According to PW91, TiRu2Cu in #123 (remark: doubtful: it includes the strain energy of another functional's geometry) has a formation energy per atom of -0.12 eV/atom.